DFT results

HSE run on monoclinic HfO2 (P21/c), Al on Hf's site next to Lu on Hf's site, charge -1, spin 1/2, about C1 symmetry, nucleus: Hf with 7 O at 2.03 to 2.28 Å, 3.72 Å from the atom with the most spin (remark: this charge is never the stable one; the isotropic part lacks core polarization) finished: principal component of A(¹⁷⁷Hf) with the smallest absolute value = -1.74 MHz, ¹⁷⁷Hf A-tensor eigenvalue of intermediate magnitude = -4.66 MHz, hafnium-177 hyperfine interaction tensor eigenvalue farthest from zero = -5.04 MHz